formula  case  theory  remark  isotropic part of the ⁶⁷Zn hyperfine interaction [MHz]  ⁶⁷Zn hyperfine tensor eigenvalue closest to zero [MHz]  principal ⁶⁷Zn HFCC (middle in magnitude) [MHz]  largest-magnitude principal value of the ⁶⁷Zn hyperfine tensor [MHz]
non-crystalline In–Ga–Zn oxide with [In]:[Ga]:[Zn] = 1:1:4  Zn atom (neighbours O at 2.05, 2.09, 2.09 and 2.21 Å; H at 1.89 Å; nearest metal Ga at 2.90 Å; 1.7 Å from the defect) at an O vacancy holding one H (charge 0; as H on metal; the missing O was bonded to 1 Ga and 2 Zn; nearest metals Zn at 1.7 Å, Ga at 1.8 Å, Zn at 2.1 Å, Zn at 3.1 Å and Zn at 3.2 Å)  r2SCAN meta-GGA  not checked against measurements; a learned potential made the glass; it may ionize in a larger cell; the isotropic part lacks core polarization; this form is never the stable one in HSE06  20.6  15.3  17.3  29.3
non-crystalline In–Ga–Zn oxide with [In]:[Ga]:[Zn] = 1:3:6  Zn atom (neighbours O at 1.95, 1.96 and 2.20 Å; H at 1.56 Å; nearest metal Zn at 2.73 Å; 1.56 Å from the defect) at an O vacancy holding one H (charge 0; as H on metal; the missing O was bonded to 1 Ga and 3 Zn; nearest metals Zn at 1.5 Å, Zn at 1.9 Å, Zn at 2.3 Å, Ga at 2.5 Å and In at 3.6 Å)  r2SCAN meta-GGA  not checked against measurements; a learned potential made the glass; it may ionize in a larger cell; the isotropic part lacks core polarization; this form is never the stable one in HSE06  76.5  74.1  74.3  81.1
amorphous indium-zinc oxide (1:5 In:Zn)  Zn atom (neighbours O at 1.97, 2.00 and 2.02 Å; nearest metal Zn at 2.72 Å; 1.91 Å from the defect) with the most spin in its sphere at an O vacancy with one H 2.1 Å away (charge 0; as H on metal; the missing O was bonded to 4 Zn; the metals nearest to the vacant site are Zn at 1.9 Å, Zn at 2.0 Å, Zn at 2.1 Å, Zn at 2.4 Å and Zn at 2.7 Å)  LAK on r²SCAN geometries  not checked against measurements; a learned potential made the glass; it may ionize in a larger cell; the isotropic part lacks core polarization; this form is never the stable one in HSE06  319  309  310  337
non-crystalline In–Ga–Zn oxide with [In]:[Ga]:[Zn] = 3:2:1  Zn atom (neighbours O at 1.87, 1.91 and 2.06 Å; nearest metal Ga at 2.66 Å; 1.68 Å from the defect) at an O vacancy with one H 3.4 Å away (charge 0; as H on metal; the missing O was bonded to 1 Ga and 3 Zn; the metals nearest to the vacant site are Zn at 1.7 Å, Ga at 1.8 Å, Zn at 2.0 Å, In at 3.2 Å and Ga at 3.5 Å)  HSE06 on r²SCAN geometries  not checked against measurements; a learned potential made the glass; the isotropic part lacks core polarization; this form is never the stable one in HSE06  153  140  145  174